DFT results

- PaKGeO5 [C2/c, No. 15]: r²SCAN potassium 3p occupation number per atom 6.0, barycentre of the filled part of the K 3p band referenced to the valence band edge E_v -11.00 eV, protactinium 6d occupation number per atom 1.6, barycentre of the filled part of the Pa 6d band referenced to the valence band edge E_v -2.82 eV, protactinium 5f occupation number per atom 1.5, barycentre of the filled part of the Pa 5f band referenced to the valence band edge E_v -1.63 eV